Simulation summary

| crystal | symmetry | system | method | remark | result |
|---|---|---|---|---|---|
| Au<sub>2</sub>NiZn<sub>3</sub> | P4/mmm, tetragonal | - | SevenNet-0 (machine-learned potential) | doubtful: it relaxed to a cell whose proportions differ from the given one's by over 8% | K<sub>0</sub> 121 GPa |
| BeHgS<sub>3</sub>Zn | Imm2, orthorhombic | - | HSE06 | - | calculated minimum vertical band gap 2.340 eV |
| CuZn2BS4 | I-4 | - | GGA-PBEsol | - | K<sub>0</sub> 99 GPa |
| silicon disulfide (SiS<sub>2</sub>) | P4<sub>2</sub>/nmc, tetragonal | - | r2SCAN+rVV10 | - | calculated minimum vertical band gap 2.306 eV |
| CsI<sub>6</sub>K<sub>4</sub>Na | C2/m, monoclinic | - | PET-OMAD-S+D3(BJ) (machine-learned potential) | - | K<sub>0</sub> 14 GPa |
| Li<sub>4</sub>Sb<sub>2</sub>Sr | R-3m, rhombohedral | - | GGA-PBEsol | - | Debye temperature (elastic) 309.2 K |
| AlMg<sub>2</sub>NbO<sub>6</sub> | Fm-3m, cubic | - | r²SCAN | without LO-TO splitting | highest optical phonon frequency at Γ 967 cm⁻¹ |
| infinite-layer CaCuO<sub>2</sub> | - | ε_[100] = -1%, uniaxial | PBEsol+D3(BJ) | - | DOS within ~0.2 eV of E<sub>F</sub> 0.175 states/eV per atom; average electron speed at the Fermi level 6.715 10⁵ m/s |